Simulation summary

## K3F2Br in Immm, (010) surface, 13.1 Å film
rev-vdW-DF2 results
ionization potential (IP): 5.2 eV

## ScHCl in R-3m, Bi substituting for Sc, 1 in 8
rev-vdW-DF2 results
remark: doubtful: it includes the strain energy of another functional's geometry
substitution energy: 4.6 eV

## PdSc2 in Fd-3m, La atom occupying a Sc lattice site (14-fold site), 1 out of 16
hybrid DFT (HSE06) results
computed E_LUMO − E_HOMO: 0.000 eV

## Zr2Sn in I4/mcm, (101) surface, 8.7 Å film
optB88-vdW results
remark: doubtful: it includes the strain energy of another functional's geometry
surface energy γ: 1.6 J m⁻²

## Pt5PdZn2 in Pbam, Hg substituting for Zn, 1 in 8
DFT (PBEsol) results
mean density of states in a window of roughly ±0.4 eV centred on EF: 0.800 states/eV per atom

## CuFrCl3 in C2/c, neutral Fr vacancy, 30-atom supercell
N12 results
net spin magnetisation per cell: 5 μ_B
max. atomic spin moment ms: 0.410 μ_B

## Ni8ZrLaB2 in P6/mmm, neutral antisite La on the Ni sublattice (6-fold site), 36-atom supercell, referenced to the pure elements
SevenNet-0 (machine-learned potential) results
energy of formation: 1.4 eV

## Pb25Na2Se27 in Immm, two solute atoms near each other
DFT (PBEsol) results
remark: doubtful
defect pairing energy (negative when pairing is favourable): 0.536 eV

## Cu2Au(001) in I4_1/amd, thickness t = 17.2 Å
DFT (r2SCAN) results
mean nearest-neighbour distance: 2.605 Å
distance between the top and bottom atomic planes of the slab: 15.25 Å
separation of the closest pair of atoms: 2.545 Å

## Mo2W3(010) in Fmmm, thickness t = 8.9 Å
DFT (PBEsol) results
remark: doubtful
mean density of states in a window of roughly ±0.2 eV centred on EF: 0.831 states/eV per atom

## InZnAsTe(11-20) in R3m, thickness t = 6.4 Å
DFT (PBEsol) results
computed minimum direct band gap: 0.749 eV

## PtRhY in Imma, neutral Rh vacancy, 36-atom supercell
DFT (r2SCAN) results
avg. 1NN radial relaxation around the defect (+ outward, − inward): -0.049 Å
displacement d_max of the most displaced host atom: 0.070 Å

## Ni5Pt6Mo, thin film exposing the (001) face, ~11 Å slab cut parallel to the {110} planes of the tetragonal parent structure
DFT (PBEsol) results
magnetization M: 0.2 μB/atom

## Ga2SnTe in I-42d, (110) surface, 10.9 Å film
hybrid DFT (HSE06) results
ionization potential (IP): 4.7 eV

## TaSn2SSe5 in Cm
r2SCAN+D3(BJ)-ATM results
mean density of states in a window of roughly ±0.2 eV centred on EF: 0.192 states/eV per atom

## SnCdO2(110) in P2_1/m, thickness t = 8.3 Å
HSE12 results
computed minimum direct band gap: 2.414 eV

## CuPt2Hf in I4/mmm
DFT (PBEsol) results
K0: 223 GPa

## Ta2PtS4Se2 in C2/m
rVV10 results
remark: without LO-TO splitting
top zone-centre optical mode: 353 cm^-1

## GaCuV2 in P2_1/m
vdW-DF2 results
mean density of states in a window of roughly ±0.2 eV centred on EF: 0.655 states/eV per atom

## Mg3Si2 in P4/mbm
DFT (r2SCAN) results
lattice constant a: 6.860 Å
cell length c: 4.029 Å
density ρ: 2.261 g cm⁻³
mean nearest-neighbour distance: 2.604 Å
⟨dNN⟩ for Si: 2.330 Å

## Mg10Zn2Sc in P-1, far pair
DFT (r2SCAN) results
mean density of states in a window of roughly ±0.4 eV centred on EF: 0.386 states/eV per atom
defect pairing energy (negative when pairing is favourable): -0.071 eV

## Ga3RhSc4, thin film exposing the (110) face, about 9 Å thick, with tin in place of the outermost gallium
DFT (PBEsol) results
computed band gap Eg: 0.0 eV

## Hg3ZnBa8O12 in P1
MACE-MPA-0 (machine-learned potential) results
mixing energy relative to Ba2ZnO3 and Ba2HgO3 in the C2/c structure: 5.590 meV/atom

## TiNb10 in C2/m, Sc substituting for Nb (site 1 of 5), 1 in 30
DFT (r2SCAN) results
lattice constant a: 13.74 Å
lattice parameter b: 4.689 Å
cell length c: 7.146 Å
average distance from the dopant site to its 8 nearest neighbors: 2.960 Å
relative change in mean atomic volume: 0.788 %

## Ni3PtFe4 in R3m
DFT (PBEsol) results
magnetization M: 1.6 μB/atom

## RhIr2W in Amm2, neutral W vacancy (site 1 of 2), 32-atom supercell, referenced to the pure elements
r2SCAN+SOC results
remark: doubtful: it includes the strain energy of another functional's geometry
energy of formation: 2.7 eV

## Au4GeBi2(110) in P2_1/m, thickness t = 9.0 Å
WC results
mean density of states in a window of roughly ±0.2 eV centred on EF: 0.320 states/eV per atom

## TaNb2C2 in R-3m, (11-20) surface, 4.7 Å film
DFT (r2SCAN) results
surface energy γ: 3.3 J m⁻²

## BaSiSe3(001) in C2/m, thickness t = 16.0 Å
rev-vdW-DF2 results
remark: doubtful: it includes the strain energy of another functional's geometry
surface energy γ: 0.3 J m⁻²

## alpha-Sn in Fd-3m, Te substitutional, 1 out of 32
optB86b-vdW results
substitution energy: 0.8 eV

## Al3CuAg4 in P2/m
HSEsol results
computed band gap Eg: 0.0 eV

## WTa2S5Se in Cm, free-standing 2D crystal, layer number N = 1
r2SCAN+D3(BJ) results
energy of cleavage: 0.5 J m⁻²